Computed values

Within r2SCAN, scandium on a ruthenium site at a coherent twin boundary (CTB) on (10-12) in Ru in P63/mmc, no. 194 (remark: not checked against measurements; the reference site may not be converged) is found to have an E_seg at the tighter in-plane site of the fault, negative for binding of 0.087 eV and an E_seg at the most stable site near the fault, negative for binding of -0.847 eV.
Substitutional C on the Si site at the (111) intrinsic stacking fault in CSi in F-43m, no. 216 (charge state 0) was studied in HSE06 on r2SCAN geometries (VASP) (remark: not checked against measurements), where its ΔE_seg (site adjacent to the fault plane, nearest position, negative = segregation favored) equals 0.015 eV and its E_seg at the most stable site near the fault, negative for binding equals -0.015 eV.
Indium on a copper site at a coherent twin boundary (CTB) on (111) in Cu in Fm-3m, no. 225 was studied in PBEsol on r2SCAN geometries (remark: not checked against measurements), where its ΔE_seg (site adjacent to the fault plane, nearest position, negative = segregation favored) equals -0.046 eV.